First-principles data

| Formula | Symmetry | Functional | Remark | Result |
|---|---|---|---|---|
| monoclinic La3Fe2RuCo6 | C2/m, #12 | PBEsol | doubtful: it relaxed to a cell whose proportions differ from the given one's by over 8% | energy of mixing from LaRuCo2 and LaFeCo2 in the R-3m structure -1.965 meV/atom; Poisson's ratio (Hill average) 0.328; longitudinal speed of sound in a polycrystal 4.600 km/s; transverse speed of sound in a polycrystal 2.326 km/s; elastic Debye temperature 300.1 K |
| monoclinic La3FeRu2Co6 | C2/m, #12 | AM05 | doubtful: it includes the strain energy of another functional's geometry | energy of mixing from LaRuCo2 and LaFeCo2 in the R-3m structure 2.175 meV/atom |